Simulation summary

HfYSb (space group P4/nmm) / vdW-DF3-opt1 / average volume per atom: 24 Å3/atom
HfSSe (space group P3m1) / r2SCAN+D3(BJ) / average volume per atom: 24 Å3/atom
Ta2SrO6 (space group P4/mmm) / GGA-PBEsol (remark: doubtful: two programs disagree under PBEsol) / κL along the c axis at 300 K: 5.026 W/m-K
NaTlBa2Br6 (space group R3) / HSE06+BSE / binding energy Eb of the lowest-energy direct exciton: 0.935 eV / lowest bright exciton energy: 4.076 eV / BSE refractive index at 589 nm: 2.039
TiCrNaS4 (space group Cm), at p = 2.5 GPa / HISS / average volume per atom: 19 Å3/atom
GeS2 (space group Ibam) / PET-OMAD-S+D3(BJ) (machine-learned potential) (remark: doubtful: it relaxed to a cell whose proportions differ from the given one's by over 8%) / lowest Γ-point phonon frequency excluding acoustic modes (imaginary reported as negative): 67.60 cm⁻¹
VMgCl6 (space group R-3) / r2SCAN+SOC / N(E) within ~0.2 eV of EF: 0.535 states/eV per atom / highest spin magnetic moment among all atomic sites: 1.169 μ_B / largest magnitude of the atomic orbital moment μL: 0.082 μ_B
AlRbC2O6 (space group R-3) / PET-OMat-S (machine-learned potential) (remark: without LO-TO splitting) / highest Γ-point phonon frequency: 1408 cm⁻¹